DFT results

- ordered InSb0.2As0.8 (I4/mmm): r²SCAN-L computed band gap 0.0 eV
- C4HN5 (P21/c), +0.5% uniaxial strain along [100]: HSE06+D3(BJ) computed band gap 5.2 eV
- chalcopyrite CdGeAs2 (I-42d), at 0.5 GPa: hybrid DFT (HSE06) computed band gap 0.5 eV; vs measured: CdGeAs2 (chalcopyrite, I-42d) at ambient pressure: band gap = 0.53 eV (298 K)
- lutetium tin telluride (Lu2SnTe) (I-42d): hybrid DFT (HSE06) computed band gap 0.8 eV
- Ni-Ag-Cu compound NiAg3Cu4 (Pmm2): DFT-LDA computed band gap 0.0 eV
- vanadium cobalt phosphide (V4Co5P5) (I-4): hybrid DFT (HSE06) computed band gap 1.7 eV
- Yb-Pt compound YbPt (Pm-3m): AM05 computed band gap 0.0 eV
- lanthanum copper titanium selenide (La3CuTiSe7) (P63): r²SCANh computed band gap 2.3 eV
- hafnium aluminum nitride (Hf2AlN) (R-3m), in the Hf2GaN lattice: DFT-LDA computed band gap 0.0 eV
- Ge7Se6Te (C2/m): hybrid DFT (HSE06) computed band gap 0.3 eV
- Sr3Fe2O4F2 (I4/mmm): HSEsol (remark: doubtful: the run may have ended in a false, metastable or unconverged electronic or spin state) computed band gap 0.0 eV
- TaW3S7Te (P3m1), uniaxially strained by +1.5% along [11-20]: rev-vdW-DF2 computed band gap 0.0 eV
- Mn-Fe-Ga compound MnFe5Ga4 (P4/mmm): OFR2 computed band gap 0.0 eV
- IrPtNi3Al5 (P4mm): rSCAN computed band gap 0.0 eV
- mercury tin arsenide (HgSnAs2) (Pmn21): hybrid DFT (HSE06) computed band gap 0.0 eV
- C23H12F3NO6Se4 (P-1): DSH computed band gap 2.9 eV
- Sr-Mg-Al compound SrMgAl3 (I-4m2): HISS computed band gap 0.0 eV
- vanadium tin sulfide (VSn4S10) (P-3m1): r²SCAN+rVV10 computed band gap 0.0 eV
- ordered Sn0.8Ge0.2S0.8Se0.2 (R3m): DFT (r2SCAN) computed band gap 0.3 eV
- Sc-Zn compound Sc6Zn7 (R-3m): DFT (PBEsol) computed band gap 0.0 eV
- NiPdIn2 (Pmm2): HSE12s computed band gap 0.0 eV
- CO2 (R-3c): SCAN+rVV10 computed band gap 7.2 eV
- La2ScAlO6 (C2/m): CAM-B3LYP computed band gap 8.7 eV
- Au-Cd compound Au3Cd4 (I4/mmm): HSE12s computed band gap 0.0 eV